According to r²SCAN with independent particles and G0W0's gap, monoclinic Ca3P3N7 [P2/c, No. 13] (gap: G0W0, wavelength: 589, thickness: 500) has a spread of the absorption onset energy E_onset between polarisations of 0.21 eV, an optical absorption coefficient α at 589 nm of 0.00 per μm, a maximum theoretical power conversion efficiency (PCE) of a solar absorber layer 500 nm thick of 0.0 %, an ε∞ (IPA) of 3.94 and a V-number of 43.9.
As measured, GaP (cubic, F-43m) has a formation enthalpy of -102.5 kJ/mol (298 K). According to r²SCAN+rVV10, 4H-GaP [P6_3mc, No. 186] has an E_f of -0.5 eV/atom.